Simulation summary

monoclinic CaPbSr₂Te₄ [P2/m] | r2SCAN+rVV10 (remark: doubtful: it includes the strain energy of another functional's geometry) | formation energy from the elements -1.6 eV per atom
orthorhombic Ti₂V [Cmcm] | MACE-MPA-0 (machine-learned potential) | formation energy from the elements 0.1 eV per atom
trigonal AlKO₂ [P3̄m1] | MS2 | formation energy from the elements -2.5 eV per atom [measured: AlKO2 (Pbca): formation enthalpy -1141 kJ/mol, or -2.956 eV/atom (298 K)]
rhombohedral KNbS₃ [R3̄] | LDA (remark: doubtful: it includes the strain energy of another functional's geometry) | formation energy from the elements -1.2 eV per atom
orthorhombic CdCu₃Rh₂ [Cmmm] | LDA | formation energy from the elements 0.1 eV per atom
tetragonal Ir₃SiV₂ [P4/mmm] | TM | formation energy from the elements -0.6 eV per atom
rhombohedral Al₃As₄In₂Sb [R3m] | HSE06 (remark: doubtful: it includes the strain energy of another functional's geometry) | formation energy from the elements -0.4 eV per atom
orthorhombic N₃TaZr₂ [Immm] | r2SCAN+D3(BJ) | formation energy from the elements -1.7 eV per atom
orthorhombic BHg₂KS₂Se₂ [Pmn2₁] | PBEsol+D3(BJ) (remark: doubtful: it includes the strain energy of another functional's geometry) | formation energy from the elements -0.4 eV per atom
orthorhombic ordered Hf₀.₂₅Zr₀.₇₅O₂ [C222] | WC | formation energy from the elements -3.6 eV per atom
rhombohedral Cl₆HgPb [R3̄] | GGA-PBEsol | formation energy from the elements -0.6 eV per atom
cubic CdF₆MgRb₂ [Fm3̄m] | r²SCAN | formation energy from the elements -3.2 eV per atom
hexagonal Ga₂HfPt₄Y [P6̄m2] | PET-OMat-S (machine-learned potential) | formation energy from the elements -1.0 eV per atom
CdZn2Se3 [P31m] | r²SCAN | formation energy from the elements -0.8 eV per atom
monoclinic Ag₂Cs₂KP₂Rb [Pm] | AM05 | formation energy from the elements -0.3 eV per atom
orthorhombic As₂Se₅ [Fdd2] | GGA-PBEsol | formation energy from the elements 0.0 eV per atom
Au6Cu [P4/mmm] | GGA-PBEsol | formation energy from the elements 0.1 eV per atom
rhombohedral CoO₈Rh₃ [R3̄m] | r2SCAN+rVV10 | formation energy from the elements -0.8 eV per atom
cubic AgCuScY [F4̄3m] | GGA-PBEsol | formation energy from the elements -0.2 eV per atom
monoclinic Cs₂F₆LiNa₃ [C2] | SevenNet-l3i5 (machine-learned potential) | formation energy from the elements -2.7 eV per atom
MgHgZn2Se4 [P3m1] | r²SCAN | formation energy from the elements -0.8 eV per atom
Ag2Al [Cmc21] | HSE06 | formation energy from the elements 0.0 eV per atom
spinel In₂O₄Zn | r2SCAN+D4 | formation energy from the elements -1.8 eV per atom
tetragonal HfMgZn [I4mm] | LDA | formation energy from the elements -0.1 eV per atom
tetragonal Au₃Cl₄Cu [I4̄2m] | HSE06 | formation energy from the elements -0.1 eV per atom
orthorhombic La₂N₃Ni₂O [Fmmm] | GAM (remark: doubtful: it includes the strain energy of another functional's geometry) | formation energy from the elements -0.4 eV per atom
tetragonal INZr [P4/nmm] | MACE-MPA-0+D3(BJ) (machine-learned potential) | formation energy from the elements -1.5 eV per atom
monoclinic Nb₃SeTe₈ [C2/m] | LDA (remark: doubtful: it includes the strain energy of another functional's geometry) | formation energy from the elements -0.2 eV per atom
tetragonal S₄V₅ [I4/m] | vdW-DF-cx (remark: doubtful: it includes the strain energy of another functional's geometry) | formation energy from the elements -1.1 eV per atom
tetragonal BaCuGaSn₂ [I4mm] | r2SCAN+SOC | formation energy from the elements -0.4 eV per atom
tetragonal As₂CaGe [I4̄2d] | PET-OMat-S+D3(BJ) (machine-learned potential) | formation energy from the elements -0.5 eV per atom
monoclinic CrIn₂N₃ [C2/m] | HSE06 | formation energy from the elements 0.1 eV per atom